First-principles data

aqueous conversion of [In(NCS)(H2O)5]²⁺ (octahedral, singlet, ligand bound by 1 N) to [In(NCS)(H2O)6]²⁺ (pentagonal bipyramidal, singlet, ligand bound by 1 N), balanced by liquid water; ligand, in any protonation state: thiocyanate
functional: ωB97M-V/SMD//B3LYP-D4 with 12 explicit outer waters and a learned potential's vibrations
remark: not checked against measurements; unsure by about 10 kJ/mol
standard-state Gibbs free energy change (25 °C): 13.0 kJ/mol

aqueous cleavage of the Si-N bond of Si(OH)-NH at a corner of the cage Si4(NH)6, whose other corners bear H (a cluster model of silicon nitride) by acid hydrolysis with H3O⁺, 3 additional explicit water molecules, 1 M etchant, associative mechanism
functional: ωB97M-V/SMD//B3LYP-D4
remark: this method missed its lab check
ΔG(separated reactants → reactant complex) at 25 °C: -16.8 kJ/mol
ΔG_TS1 relative to the sum of the isolated reactants (Si–O bond making, T = 25 °C): 2.3 kJ/mol
Gibbs energy of the addition intermediate at 25 °C measured from the isolated reactants: -11.3 kJ/mol
free energy of the product complex with respect to the isolated reactants at 25 °C: -120.4 kJ/mol

neutral loss of AsH₃ on electron ionization of gaseous GaH₂(AsH₃) (products: GaH₂⁺ + AsH₃ + 2 e⁻)
functional: PBE0-D3(BJ)//ωB97X-D3(BJ)
remark: not checked against measurements
reaction threshold energy from thermochemistry at 0 K: 7.46 eV

Cl on the Al site at the coincidence interface between RhAl(110) and O-terminated α-quartz SiO₂(0001), substituting for Al 0.4 Å from the interface plane, towards the SiO2, one solute atom per 1.25 nm², matched at 10:6 surface cells, rotated by 0°, SiO2 strained by 0.9% and -1.1%
functional: r2SCAN
remark: not checked against measurements; an idealized interface, with no sites tried inside the SiO2; the partner has distorted; a lower structure may exist; a lower, rearranged form isn't counted; the solute relaxes over 1 Å off that site
ΔE_seg from a substitutional site in bulk RhAl (negative = attractive): -2.42 eV

gas-phase NFCl fragmenting into NF and atomic chlorine
functional: r²SCAN-D4//ωB97X-D3(BJ)
remark: not checked against measurements
0 K bond dissociation energy: 2.12 eV

H at the coincidence interface between Ir(111) and bilayer graphene, solute density one per 0.83 nm², 13:16 coincidence cell, 13.9° rotation, graphene strained by -0.5% and -0.5%
functional: RPBE+D4
remark: not checked against measurements; an idealized interface, with no sites tried inside the graphene
segregation energy at the most stable site, relative to an interstitial site in bulk Ir (negative = favorable segregation): -1.32 eV

2H-MoTe2 (space group P63/mmc), Ge on Te's site
functional: HSE06
remark: a charge may not be stable; a lower state may be missing; a further charge may be stable
lower limit of the stable charge states: -1 e

reaction Al(CH3)2(Cp)* → Al(CH3)2* + (Cp)* on Al-terminated θ-CuAl2(001)
functional: optB88-vdW//rev-vdW-DF2
remark: the same calculation in rev-vdW-DF2 missed its lab check; DFT didn't follow the whole path
transition-state energy relative to the adsorbed reactant: 0.09 eV
Ea,app (from the gas-phase reactant): -0.92 eV

Si(100)-(2×1), with one OH and one H on each dimer, and every OH on the same side of the row, reaction O-H* + MgCp2 → O-Mg(C5H5)* + CpH (first ligand exchange), 1.18 nm² cell
functional: r²SCAN+rVV10
remark: a ligand has slipped in that state
vibrational zero-point contribution to the adsorption energy ΔE_ads in the pre-reaction complex: -0.01 eV

non-crystalline SiCN hydrogenated to 21 at.% H (cell formula Si₄₆N₃₂C₂₆H₂₈), one CH4 molecule, bottleneck in one amorphous cell, ringed by 7 Si, 5 C and 2 N atoms, centred 1.33 Å from the closest atom of the unperturbed matrix, shortest contact d(H–H) = 1.50 Å
functional: r²SCAN+rVV10
remark: the glass is a bond-switching model; bonds of the glass change; for the intact gas, which may also react with the glass
jump length across the barrier: 5.3 angstrom
Δr_max of the glass atoms (initial to final state of the jump): 0.3 angstrom
ETS − E(shallower site) for that single hop at coarser settings: 1.03 eV
activation energy for that single hop out of the deeper well (coarser computational settings): 3.62 eV

V_O near the SiO₂/Si(110) interface, a-SiO₂ side, 0.6 Å from interface 2, site with 2 Si nearest neighbors
functional: TASK
remark: one site in one model; not converged with the cell's size; the same calculation in HSE06 missed its lab check
effective U for charge state +1: -2.49 eV

a-In–Ga–Zn–O with cation ratio In:Ga:Zn = 3:2:1, O atom (neighbours Ga at 1.86 Å (which has 3 O), Ga at 2.08 Å (6 O), In at 2.16 Å (4 O), In at 2.32 Å (6 O); 3.22 Å from the defect) at an O vacancy holding one H (charge 0; as H on metal; the missing O was bonded to 1 In, 2 Ga and 1 Zn; nearest metals In at 1.8 Å, Ga at 2.0 Å, Zn at 2.2 Å, Ga at 2.5 Å and Ga at 3.5 Å)
functional: HSE06 on r²SCAN geometries
remark: not checked against measurements; a learned potential made the glass; it may ionize in a larger cell; this form is never the stable one in HSE06
A_iso(¹⁷O): -47.2 MHz
¹⁷O hyperfine coupling Axx (smallest-magnitude principal value): -36.4 MHz
¹⁷O hyperfine coupling Ayy (intermediate-magnitude principal value): -36.8 MHz
¹⁷O hyperfine tensor eigenvalue of greatest magnitude: -68.2 MHz

SrSn4 (space group Cmcm), r2SCAN structure, axes a < c < b
functional: HSE06
vF (Fermi-surface average): 9.55 ×10⁵ m/s

diffusion of the interstitial N in bulk CsCl-type RuAl
functional: RPBE
remark: not checked against measurements
energy barrier for migration: 1.64 eV

CH3CH2CH2CH2 adsorbed on Si-terminated Mo3Si(110)
functional: r²SCAN+rVV10//rev-vdW-DF2
remark: the same calculation in rev-vdW-DF2 missed its lab check
ΔEf [CH₄(g)/H₂(g) reference]: 2.01 eV

amorphous InGaZnO₄ quenched at 270 K/ps, O atom (bonded to 2 In and 2 Ga at 1.89 to 2.21 Å), pristine, quenched model 4
functional: r²SCAN with semicore states
remark: such values missed their lab check; a learned potential made the glass
nuclear quadrupole coupling constant C_Q of ¹⁷O: -0.91 MHz

In solute atom at the Σ9 (114) symmetric tilt grain boundary about the [11̄0] axis in body-centred cubic Mo, one impurity atom per 0.84 nm²
functional: RPBE
remark: only its sign in r2SCAN was checked against measurements
effect of solute on work of separation, per solute atom, Rice-Wang (positive = cohesion-enhancing, negative = embrittling), ground-state solute site on either fracture surface: -1.31 eV

clean germanium-terminated silicon (001) surface, 2×1, reaction S (adatom) + Ge (top layer) → S (top layer) + Ge (adatom) (an adatom's exchange into the top layer), slab model with a 2.36 nm² lateral cell
functional: RPBE//r²SCAN+rVV10
remark: not checked against measurements
ΔrE: -0.52 eV

an O vacancy with added 2 H near the interface of amorphous SiO2 on amorphous InGaZnO4 (model 2), 0.5 Å into the amorphous InGaZnO4 from interface 1
functional: r2SCAN
remark: one site in one model; includes a wider rearrangement of the stack; a lower structure may be missing; not checked against measurements
binding energy of 2 H atoms relative to separate interstitials 5.0 Å into amorphous SiO₂ (positive if bound), Fermi level at the amorphous InGaZnO₄ conduction-band edge: 1.83 eV

niobium arsenide NbAs (space group #109), unsupported 0.59-nm-thick nanosheet with (001) faces, made, non-symmetric slab, 4 layers of atoms, niobium-terminated upper face decorated with ordered nitrogen adatoms (8.3 nm⁻²), at 300 K, current parallel to the more resistive <100> axis in the film plane
functional: PBEsol on rescaled r²SCAN geometries
remark: not checked against measurements
ballistic Landauer conductance per width: 5.27 G₀/nm
G_ballistic/A: 0.699 ×10¹⁵ S/m²
ballistic conductance per area normalized to the bulk value: 12.9
relative conductivity σ/σ_bulk (constant-τ approximation, same τ for both): 6.98
ballistic conductance ratio G/G_clean (same crystallographic direction): 1.32

gas-phase reaction [Al(NCO)3]2 → 2 Al(NCO)3
functional: a collision-limit estimate on ωB97M-V//PBE0-D3(BJ)
remark: not checked against measurements
log10(k∞,max/s⁻¹) at 200 °C: -1.2
log10(k∞,max/s⁻¹) at 300 °C: 2.4
log10(k∞,max/s⁻¹) at 400 °C: 5.0

N on Se's site in free-standing monolayer GeSe (puckered)
functional: rev-vdW-DF2
remark: a carrier spreads over the cell; not checked against measurements
ΔHf(q = 0) vs N₂ gas and solid Se: 1.64 eV

hydroxylated monoclinic ZrO2(-111), with 2.3 terminal OH, 2.3 bridging OH and 2.3 H2O per nm², etch step *Zr + *OH + HF(g) → *Zr-F + H2O(g) (HF turning OH into H2O), simulation box with 1.33 nm² in-plane area
functional: HSE06-D3(BJ)//r²SCAN+rVV10
remark: not checked against measurements; a better way to the gas may need less; no saddle was found; the barrier from the intact adsorbed state is unknown
overall Ea (max. rise from any state to a later one, incl. desorption): 1.10 eV

amorphous In-Ga mixed oxide with a molar In-to-Ga ratio of 1:2, Ga atom (bonded to 5 O at 1.89 to 1.99 Å), pristine, quenched model 2
functional: r2SCAN
remark: such values missed their lab check; a learned potential made the glass
⁷¹Ga NMR quadrupolar coupling parameter C_Q: -17.0 MHz
asymmetry parameter η of the electric field gradient tensor: 0.76

CCCH₂O* dissociation to CH₂CC* + O* at the (111) surface of copper
functional: rev-vdW-DF2
remark: not checked against measurements
ΔrE for separately adsorbed species: 0.21 eV

Mn substituting for Al at the Σ5 (310)[001] symmetric tilt grain boundary in CsCl-type NiAl, 3.86 solute atoms per nm²
functional: r²SCAN + Landauer transport
remark: this method missed its lab check on pure metals' clean boundaries; what a magnetic solute adds depends strongly on the functional; may not be converged
AR_↑: 1.12 fΩ m²
RA_↓: 1.50 fΩ m²

gas-phase reaction Nb(NtBu)(OtBu)3 → Nb(NtBu)(OtBu)2 + OtBu
functional: ωB97M(2)//PBE0-D3(BJ)
remark: not checked against measurements
ΔH_diss(298 K) of the bond: 462.0 kJ/mol

α-cristobalite SiO2(101) with 4.9 single silanols per nm², O atom (in C6H20Hf2N3O3; bonded to H and 2 Hf) of the adsorbed product of the step Hf-O-H* + Hf(NMe2)4 → Hf-O-Hf(NMe2)3* + HNMe2 (earlier: HfCl4 binds at O-H and loses Cl as HCl, then H2O replaces the grafted group's Cl with OH, releasing HCl (three times)), coverage 0.61 per nm²
functional: r²SCAN+rVV10
remark: the product may have lower forms
bond distance R(O–H): 0.96 angstrom
smallest bonded O–Hf distance: 2.03 angstrom
max. O-Hf bond distance: 2.34 angstrom
height h above the top non-H atom of the adsorbate-free slab: 2.5 angstrom

a-In–Ga–Zn–O with cation ratio In:Ga:Zn = 2:3:1, In atom (bonded to 5 O and 1 H; to 5 O without the defect; 1.99 Å from the defect) at interstitial H (charge -1; as H on metal; nearest metals Ga at 1.8 Å, In at 2.0 Å, Ga at 2.8 Å, Ga at 3.0 Å and Ga at 3.2 Å)
functional: r2SCAN
remark: such values missed their lab check, which had only other elements; a learned potential made the glass; usually not the lowest form at this charge
¹¹⁵In quadrupolar coupling constant C_Q: 236 MHz
asymmetry parameter η of the electric field gradient tensor: 0.46

isolated neutral Li–Ga atom pair, different orbitals for different spins, lowest state found
functional: scalar-relativistic r²SCAN
⟨S²⟩ at 0.07 Å: 2.01
⟨S²⟩ at 0.1 Å: 2.01
⟨S²⟩ at 0.125 Å: 2.01
⟨S²⟩ at 0.15 Å: 2.01
⟨S²⟩ at 0.2 Å: 2.01
⟨S²⟩ at 0.25 Å: 2.01

formation of MoO(SiH₃)(OH)Br₂ from MoO₂Br₂ and SiH₄ via gas-phase addition
functional: PBE0-D3(BJ)//ωB97X-D3(BJ)
remark: not checked against measurements
ΔH‡ (298 K, singlet path, vs. separated reactants): 155.3 kJ/mol

electron-impact dissociative attachment of InH₂F gas forming InHF and H⁻
functional: PBE0-D3(BJ)//ωB97X-D3(BJ)
remark: not checked against measurements
reaction threshold energy from thermochemistry at 0 K: 2.21 eV